We ran PBE0-D3(BJ) on the gas-phase reaction SbH2F → SbH2 + F and found that its bond dissociation enthalpy at 298 K is 412.4 kJ/mol and its reaction entropy at 298 K and 1 bar is 126 J/(mol K).

We ran r2SCAN+rVV10 on the etch reaction AlF3(s) + 2 Hacac(g) → AlF(acac)2(g) + 2 HF(g) of AlF3 (bulk) [R-3c] and found that its overall reaction energy per atom removed is 2.32 eV.

We ran DFT-PBEsol on wurtzite AlN alloyed with Ga at 50% of the cation sites (fully relaxed, single Al24Ga24N48 SQS) and found that its lattice constant a is 3.146 Å and its lattice constant c is 5.094 Å.

We ran ωB97M-V//ωB97X-D3(BJ) on the gas-phase bond fission of InH3 yielding InH2 + H (remark: not checked against measurements) and found that its bond dissociation energy at 0 K is 3.06 eV.